DFT results

Crystal & Space group & Method & Mean electron effective mass [electron masses] \\
\hline
Cs2BeO2 & P21/c & r2SCAN, without spin-orbit coupling, over all directions & 0.43 \\
MgBi$_2$O$_5$ & Pbca & r2SCAN, without spin-orbit coupling, over all directions & 0.47 \\